Simulation summary

kagome-staircase nickel orthovanadate was studied in hybrid DFT (HSE06), where its formation energy equals -2.0 eV per atom.
Li₃SiSe₄ (space group P1̄) was studied in r²SCAN+rVV10, where its formation energy equals -1.0 eV per atom.
Within rev-vdW-DF2, TeS₂ (tellurium disulfide) (space group Pbca) is found to have a formation energy of 0.1 eV per atom.
molybdenum(VI) oxide-II (space group P2₁/m) was studied in DFT (PBEsol), where its formation energy equals -1.9 eV per atom. When MoO3 (molybdite, Pnma) is measured, the formation enthalpy is -745.2 kJ/mol, or -1.931 eV/atom (298 K).